First-principles data

| Compound | Symmetry | Case | Theory | Remark | Result |
|---|---|---|---|---|---|
| Cu2Al2HTe4 | C2 | no spin | r2SCAN+rVV10 | - | crystallographic density D$_{x}$ 5.38 g cm⁻³; atomization energy per atom 3.33 eV atom⁻¹; N(E$_{F}$) 0.501 per eV per atom |
| Na6SbAsO6 | Fmm2 | - | r2SCAN | - | crystallographic density D$_{x}$ 3.48 g cm⁻³; ΔE vs. competing phases 0 meV/atom; atomization energy per atom 3.78 eV atom⁻¹ |
| ZnFe2(SeO4)4 | P-1 | - | r2SCAN+U | - | K$_{0}$ 28 GPa |
| Sr$_{5}$Si$_{2}$N$_{6}$(11-1) slab | C2/c, monoclinic | - | r2SCAN | - | surface energy per unit area 0.90 J/m2 |
| Ga$_{2}$V$_{2}$Ti$_{4}$Ge$_{4}$C$_{3}$(001) slab | Cmc2$_{1}$, orthorhombic | - | r2SCAN | - | surface energy per unit area 1.53 J/m2 |
| Ti2TaC2N | P63/mmc | (10-10) surface | r2SCAN | - | work function Φ 3.72 eV |
| Al$_{2}$Be$_{13}$Si$_{13}$P$_{28}$(201) slab | P1, triclinic | - | r2SCAN | may be polar | surface energy per unit area 1.18 J/m2 |
| CsRb$_{2}$Cu$_{3}$As$_{2}$O$_{8}$ | R-3m, rhombohedral | - | HSE06 | - | computed direct gap E$_{g}$^dir 3.48 eV; computed band-gap energy (incl. SOC) 3.44 eV |